DFT results

CuAlTiS4 (Imma) | DFT (r2SCAN) | bulk over shear modulus 2.22 | longitudinal sound speed 6.59 km/s | transverse sound speed 3.50 km/s | mean sound speed 3.91 km/s | Debye temperature 447 K | minimum lattice thermal conductivity 1.1 W/(m K)
Na2NpCl6 (P42/mnm) | hybrid DFT (HSE06) | calculated least direct gap 3.62 eV